Calculated properties

We ran DD-PBE0 on HSE06 geometries on the nitrogen-nitrogen pair (NO–NO) in ferroelectric orthorhombic hafnium oxide (charge -1, spin 1/2, on the O site with 3 Hf at a mean 2.10 Å and the O site with 4 Hf at a mean 2.18 Å, about C1 symmetry, nucleus: Hf with 6 O at 2.04 to 2.27 Å and 1 N at 2.17 Å, 2.17 Å from the atom with the most spin) (remark: this charge is never the stable one; the electron may be partly the host's own; the isotropic part lacks core polarization) and found that its ¹⁷⁷Hf isotropic hyperfine parameter a_iso is -22.3 MHz and its dipolar ¹⁷⁷Hf hyperfine coupling constant T (A∥ = a_iso + 2T) is -0.43 MHz.

We ran r2SCAN-D4//rev-vdW-DF2 on solid La(C9H15O2)3(phen) (C9H15O2 has SMILES CC(C)C(=O)C=C([O-])C(C)C) (molecular crystal, space group P21/c, 4 formula units per primitive cell, hypothetical packing copied from the Dy analogue) (remark: the same calculation in rev-vdW-DF2 missed its lab check on differences between like compounds) and found that its ΔE_sub (static, no vibrations) is 179.3 kJ mol⁻¹, its sublimation enthalpy at 298 K, estimated as the static lattice energy magnitude minus 2RT is 174.3 kJ mol⁻¹ and its change in D4 dispersion energy on sublimation (static, gas minus crystal) is 129.9 kJ mol⁻¹.

When the product complex of the gas-phase protolysis MnCp2 + PH3 → Mn(PH2)Cp + CpH (sextet) is calculated with ωB97X-D3(BJ), the Mn-C bond length (bond that breaks during the reaction) is 2.75 Å, the Mayer bond order of the Mn–C bond broken in the reaction is 0.33, the H-P bond length (bond that breaks during the reaction) is 2.64 Å, the Mayer bond order of the H–P bond broken in the reaction is 0.02, the Mn-P internuclear distance for the bond formed in going from reactants to products is 2.42 Å and the Mn-P Mayer bond order (bond formed by the reaction) is 0.93.

When the ligand transfer F* + SiHCl(CH3)2 → Cl* + SiHF(CH3)2, which hands Cl to a top Si atom (originally bonded to 3 N and 1 F) on (0001)-oriented β-Si3N4 with a mixed surface termination of F (6.0 per nm²) and NH (6.0 per nm²) (1.50 nm² cell) is calculated with transition-state theory on ωB97M-V//r2SCAN+rVV10 (remark: r2SCAN+rVV10 missed its lab check on barriers), the log10(rate/s⁻¹) per free site, from the gas at 1 Torr and 150 °C is -20.8, the log10(rate/s⁻¹) per free site, from the gas at 1 Torr and 250 °C is -16.8, the log10(rate/s⁻¹) per free site, from the gas at 1 Torr and 350 °C is -14.0, the log10 k (k in s⁻¹) at 150 °C, starting from the adsorbed state is -14.7, the log10 k (k in s⁻¹) at 250 °C, starting from the adsorbed state is -9.6 and the log10 k (k in s⁻¹) at 350 °C, starting from the adsorbed state is -6.1.

We ran DFT (r2SCAN) on a substitutional beryllium impurity at the aluminum site (BeAl) in aluminum nitride (AlN) (charge -1) (remark: such values missed their lab check, which had only other elements) and found that its initial-state EB(defective) − EB(pristine) for Al 2p, averaged over 6 atoms 3.0 Å from the defect center is -0.58 eV and its initial-state EB(defective) − EB(pristine) for Al 2p, averaged over 5 atoms 3.1 Å from the defect center is -0.58 eV.

We ran HSE06 on r2SCAN geometries on an O atom (bonded to 3 In; 3.00 Å from the defect) at an O vacancy (charge +2; the missing O was bonded to 4 In; nearest metals In at 2.4 Å, In at 2.4 Å, In at 2.5 Å, In at 2.6 Å and Zn at 3.7 Å) in amorphous indium zinc oxide with an atomic In:Zn ratio of 5:1 (remark: such values missed their lab check; a learned potential made the glass) and found that its ¹⁷O C_Q is 5.51 MHz.

When the aqueous conversion of [Ga(C6H19N4)(OH)(H2O)2]³⁺ (octahedral, singlet, ligand bound by 3 amine N, protonated at amine N) to [Ga(C6H18N4)(H2O)2]³⁺ (octahedral, singlet, ligand bound by 4 amine N) (balanced by liquid water; ligand, in any protonation state: triethylenetetramine) is calculated with ωB97M-V/SMD//B3LYP-D4 with no outer waters (remark: not checked against measurements), the change in standard Gibbs free energy at 25 °C is -0.6 kJ mol⁻¹.

When the cadmium-vacancy pair (CdGa–VGa) in gallium nitride (GaN) (net spin 1 μB at charge +1 and 0 μB at charge 0) is calculated with HSE06 + one-dimensional multiphonon theory (remark: the same atoms are lower as another defect; from an extrapolated curve; such values missed their lab check badly, and real capture can be far faster), the direct non-radiative multiphonon capture cross-section for holes at 300 K, defect initially in charge state 0 is 2.8e-16 cm², the direct non-radiative multiphonon capture cross-section for holes at 150 K, defect initially in charge state 0 is 2.5e-16 cm², the direct non-radiative multiphonon capture cross-section for holes at 450 K, defect initially in charge state 0 is 3.9e-16 cm², the hole capture coefficient Cp at 300 K by direct multiphonon capture, initial charge state 0 is 2.8e-09 cm³/s and the thermal activation energy of σp near 300 K, hole capture by the defect in charge state 0 is 0.02 eV.

When a polar o-phase (Pca21) Hf0.5Zr0.5O2 (111) layer between two grounded Ir (111) contacts (6 cation planes thick, ordered alloy, fcc Ir strained to fit the film, abrupt single-domain model, polarization counted from cubic fluorite, with 1/2 F added for each outermost cation at its top interface, at the top electrode) is calculated with LDA on r2SCAN+rVV10 geometries (remark: the same calculation in r2SCAN+rVV10 missed its lab check; includes any change in the interface's bonding), the change in the interfacial barrier EC − EF on ferroelectric switching (P away from minus toward the electrode) is -0.10 eV.

We ran DFT (PBEsol) on wurtzite ZnO with Cd on 8.33% of the cation sites ((0001) film at -1% biaxial strain, one quasi-random Zn44Cd4O48 cell, single domain) (remark: not checked against measurements; the gap is narrow, which makes responses unsure) and found that its piezoelectric stress coefficient e33 is 1.16 C/m², its piezoelectric stress coefficient e31 is -0.73 C/m², its piezoelectric stress coefficient e15 is -0.55 C/m² and its e31,f is -1.32 C/m².

We ran r2SCAN+rVV10 on a shorted capacitor of wurtzite AlN (0001) between W(110) electrodes (8 cation planes thick, bcc W strained to fit the film, abrupt single-domain model, polarized from bottom to top, with one N vacancy in the layer of cation plane 2 from the bottom, one per 42 Å², neutral cell, planes counted from the interface that the polarization points away from) (remark: not checked against measurements) and found that its band shift ΔE in cation layer 7 (defective minus pristine, Fermi levels aligned) is -0.07 eV and its band shift ΔE in cation layer 8 (defective minus pristine, Fermi levels aligned) is -0.03 eV.

We ran rev-vdW-DF2 on an ordered monolayer of the phosphonic acid C11H26NO3P (R-PO(OH)2 → RPO3H* + ½ H2, R = 11-aminoundecyl) on bare Co(0001) (3.81 molecules per nm², 1 per cell) (remark: not checked against measurements) and found that its reaction energy per molecule relative to the uncoated surface and gas-phase molecules (negative = favorable) is -2.55 eV, its area-normalized reaction energy with respect to the uncoated substrate and the vapor (negative values favorable) is -9.7 eV/nm² and its Φ_bare is 5.22 eV.